MnSe in R-3m, neutral Mn vacancy, 28-atom cell by GGA-PBE -> average displacement of first-nearest-neighbor atoms away from the defect site 0.102 Å, maximum atomic displacement in the host lattice 0.115 Å
tetragonal YTiGe in P4/nmm, neutral Ti vacancy (V_Ti), supercell of 24 atoms by r²SCAN -> average displacement of first-nearest-neighbor atoms away from the defect site -0.027 Å, maximum atomic displacement in the host lattice 0.106 Å
trigonal Pt4TeS3Se4 in P3, neutral Se vacancy (V_Se) (site 2 of 2), supercell of 36 atoms by GGA-PBEsol -> average displacement of first-nearest-neighbor atoms away from the defect site -0.009 Å, maximum atomic displacement in the host lattice 0.089 Å
HfZrSe2Te2 in P2/m, neutral Zr-on-Hf antisite, 24-atom cell by PBE+D3(BJ) -> average displacement of first-nearest-neighbor atoms away from the defect site 0.020 Å, maximum atomic displacement in the host lattice 0.022 Å
orthorhombic ZrNb2TaSi8 in C222, neutral Si vacancy (V_Si) (next to 3 Nb, 9 Si and 2 Zr), supercell of 36 atoms by GGA-PBE -> average displacement of first-nearest-neighbor atoms away from the defect site -0.031 Å, maximum atomic displacement in the host lattice 0.164 Å
RbZn4As3 in P4/mmm, neutral Zn-on-As antisite (4-fold site), 32-atom cell by r²SCAN -> average displacement of first-nearest-neighbor atoms away from the defect site 0.036 Å, maximum atomic displacement in the host lattice 0.151 Å
tetragonal FeNiB2 in I-4m2, neutral Fe vacancy (V_Fe), supercell of 32 atoms by GGA-PBEsol -> average displacement of first-nearest-neighbor atoms away from the defect site -0.001 Å, maximum atomic displacement in the host lattice 0.091 Å
cubic PdCd3 in Pm-3m, neutral Cd vacancy (V_Cd), supercell of 32 atoms by GGA-PBEsol -> average displacement of first-nearest-neighbor atoms away from the defect site -0.056 Å, maximum atomic displacement in the host lattice 0.138 Å
orthorhombic KLiTa2O6 in Pmm2, neutral O vacancy (V_O) (site 3 of 4), supercell of 30 atoms by GGA-PBEsol -> average displacement of first-nearest-neighbor atoms away from the defect site 0.155 Å, maximum atomic displacement in the host lattice 0.374 Å
monoclinic HfSSe in Pm, neutral antisite Se on the S sublattice (Se_S) (site 3 of 4), supercell of 24 atoms by PBE+D3(BJ) -> average displacement of first-nearest-neighbor atoms away from the defect site 0.024 Å, maximum atomic displacement in the host lattice 0.028 Å
monoclinic Ba3HfTi2O9 in Cm, neutral Ba vacancy (V_Ba) (site 1 of 3), supercell of 30 atoms by GGA-PBEsol -> average displacement of first-nearest-neighbor atoms away from the defect site 0.024 Å, maximum atomic displacement in the host lattice 0.165 Å
Ti2AlC MAX phase in P63/mmc, neutral Al vacancy (V_Al), supercell of 32 atoms by r²SCAN -> average displacement of first-nearest-neighbor atoms away from the defect site 0.010 Å, maximum atomic displacement in the host lattice 0.033 Å